{"formula": "UPtGe", "sg": "Imm2, No. 44", "xc": "r2SCAN meta-GGA", "density of states at the Fermi level with spin-orbit coupling [per eV per atom]": 0.47}